First-principles data

| crystal | symmetry | case | theory | remark | result |
|---|---|---|---|---|---|
| wurtzite AlN | P63mc | O on N's site next to a vacancy of N, in its lowest form at each charge | r2SCAN | the pair may not be bound; not checked against measurements | relaxation volume (charge +2, Fermi level at the valence band top) -0.4 Å³; relaxation volume (charge +2, Fermi level at the conduction band bottom) 13.1 Å³; slope of the formation energy with tensile biaxial strain in the (001) plane (charge +2, Fermi level at the valence band top) 188 meV/%; slope of the formation energy with tensile strain under uniaxial stress along [100] (charge +2, Fermi level at the valence band top, minimum over orientations) 60 meV/%; slope of the formation energy with tensile strain under uniaxial stress along [100] (charge +2, Fermi level at the valence band top, maximum over orientations) 76 meV/% |
| gas-phase dissociative ionization e⁻ + ZnCl(dmae) → Zn(dmae)⁺ + Cl + 2 e⁻ | - | dmae: 2-dimethylaminoethoxo | B2GP-PLYP-D3(BJ)//ωB97X-D3(BJ) | not checked against measurements | thermochemical threshold energy at 0 K 11.19 eV |
| the reaction hfac* → CHC(CF3)O* + CF3CO* on Ir(111) | - | hfac: hexafluoroacetylacetonate | harmonic transition-state theory on r²SCAN+rVV10//rev-vdW-DF2 | the same calculation in rev-vdW-DF2 missed its lab check on barriers | log10 of the forward rate constant in s⁻¹ (200 °C) 7.6; log10 of the forward rate constant in s⁻¹ (300 °C) 8.6; log10 of the forward rate constant in s⁻¹ (400 °C) 9.4; log10 of the backward rate constant in s⁻¹ (300 °C, per site at unit coverages) 4.7 |
| CH3C(CH3)C(CH3)CH3 adsorbed on Ru(10-11) | - | - | rev-vdW-DF2 | this method missed its lab check | adsorption energy (negative if bound) -1.48 eV; formation energy (against CH4(g) and H2(g)) 3.00 eV |
| gaseous VCl3Br | - | - | PBE0-D3(BJ) | - | dipole moment 0.25 D; HOMO energy -7.98 eV; theoretical HOMO-LUMO gap 3.20 eV; zero-point energy 13.8 kJ/mol; standard entropy at 298 K 385 J/(mol K); harmonic wavenumber of the strongest infrared band 487 cm-1 |
| interstitial H in a non-crystalline In-Ga-Zn mixed oxide (In:Ga:Zn = 1:3:2 by moles of metal) | - | 168-atom supercell, sample 1, EF at the CBM, referenced to ½H2 | HISS | a learned potential made the glass; not checked against measurements; includes a lasting rearrangement of the glass | formation energy at the most stable site (charge -1, as a hydroxyl beside two trapped electrons) -0.37 eV |
| scission of the Si-N bond of Si(NH2)2F-NHSiH3 (a Si3N4 model cluster) by OH⁻ in aqueous solution | - | 1 further explicit water, etchant at 1 mol/L, associative path | LC-ωPBE-D3(BJ)/SMD//B3LYP-D4 | this method missed its lab check; in ωB97M-V/SMD it lies below a neighboring minimum, so is no barrier from that side; with so few waters the separated reactants lie too high, so the etchant seems too reactive | Gibbs energy of the second transition state relative to the separated reactants (H transfer, 25 °C) 17.0 kJ/mol; Gibbs energy of the third transition state relative to the separated reactants (Si-N breaks and H transfer, 25 °C) 20.2 kJ/mol |
| YNiSn | Pnma, orthorhombic | r²SCAN geometry, b < a < c setting | r²SCAN+SOC + Boltzmann transport with a constant mean free path | the same calculation in r2SCAN missed its lab check; so anisotropic that a polycrystal's value can lie far from the mean | apparent carrier density from the size of the mean Hall coefficient at 295 K 2.37 ×10²² cm⁻³; Hall mobility at 295 K per nm of mean free path 1.47 cm²/(V s) |
| α-aluminum(III) oxide | - | Zn_Al defect, charge +1, spin 1, about C3 symmetry, nucleus: Al with 6 O at 1.84 to 1.98 Å, 1.9 Å from the atom with the most spin, mean of 3 alike | r²SCAN on HSE06 geometries | - | net spin on the atom (in its Voronoi cell) -0.002 electrons |
| pseudomorphic Pd film on the bare ZrN(100) surface | - | - | r²SCAN+rVV10 | - | biaxial misfit strain (positive if stretched) (against its own fcc (100)) 17.7 %; biaxial misfit strain (positive if stretched) (against bcc (100) at the same volume per atom) 4.8 % |
| amorphous oxide with a metal composition of In:Ga:Zn = 2:1:1 | - | O atom (bonded to 1 In, 1 Ga and 2 Zn; 3.69 Å from the defect) at interstitial H (charge +1; as a hydroxyl; nearest metals Ga at 2.5 Å, Zn at 2.6 Å, In at 2.7 Å, Zn at 2.8 Å and In at 3.0 Å) | r2SCAN | not checked against measurements; a learned potential made the glass; includes a lasting rearrangement of the glass; without the cell's charged background, about 0.2 eV higher per unit of positive charge; with the core hole its sign may differ | initial-state O 1s binding-energy shift (relative to its element's mean in the defect-free film) 0.19 eV; initial-state O 1s binding-energy shift (relative to the same atom without the defect) -0.03 eV |
| InGaZnO4 (amorphous) | - | Zn atom (neighbours O at 1.94, 1.97 and 1.98 Å; H at 1.62 Å; nearest metal Ga at 2.91 Å; 1.62 Å from the defect) at interstitial H (charge -1; as H on metal; nearest metals Zn at 1.6 Å, Ga at 1.7 Å, Zn at 3.0 Å, Zn at 3.2 Å and Ga at 3.3 Å) | LAK on r²SCAN geometries | such values missed their lab check; a learned potential made the glass; usually not the lowest form at this charge | quadrupole coupling C_Q of ⁶⁷Zn -13.5 MHz; field-gradient asymmetry η 0.82 |
| elemental cadmium | P63/mmc, hexagonal | slip by 1/3[2-1-10] on the (0001) plane | r2SCAN | not checked against measurements; the true top may lie between two points | unstable stacking fault energy (also relaxed sideways) 69.2 mJ/m²; fraction of the slip at the energy's maximum (also relaxed sideways) 0.35 |
| one In atom on free-standing graphene with a divacancy rebuilt as three pentagons and three heptagons | - | at the transition state for passing through | r²SCAN+rVV10 | - | distance from the sheet's mid-plane 0.39 Å; Bader charge of In 1.28 e; shortest In-C distance 1.97 Å; deformation energy of the sheet 9.18 eV |
| gallium monoarsenide | - | V_Ga defect, charge 0, spin 3/2, about C3v symmetry, nucleus: As with 4 Ga at 2.45 to 2.47 Å, 4.02 Å from the atom with the most spin, mean of 3 alike | DD-PBE0 on HSE06 geometries | - | net spin on the atom (in its Voronoi cell) 0.043 electrons |
| added oxygen atom in amorphous Ru70Ta30 | - | mean across simulation boxes, uncorrected for zero-point motion | RPBE on rescaled r²SCAN geometries | not checked against measurements; for H in metallic glasses such barriers are mostly above the measured ones; a learned potential made the glass | activation energy of permeation (per atom, from triplet O2 gas) -0.33 eV |